Calculations on the (010) surface of YMg2TaO6 (Pc) (against: SiC) with band alignment (HSE06, as a correction to r²SCAN) yield an electron barrier height Φe from cubic SiC calculated with HSE06 of 2.13 eV, a HSE06 valence band offset (hole barrier) from cubic SiC of 1.60 eV and a lowest carrier injection barrier from cubic-phase SiC calculated with HSE06 for the lowest-energy facet of 1.60 eV. Calculations on orthorhombic perovskite scandium orthoaluminate (112) (against: SiC) with band alignment (HSE06, as a correction to r²SCAN) yield an electron barrier height Φe from cubic SiC calculated with HSE06 of 2.57 eV, a HSE06 valence band offset (hole barrier) from cubic SiC of 1.82 eV and a lowest carrier injection barrier from cubic-phase SiC calculated with HSE06 for the lowest-energy facet of 1.82 eV.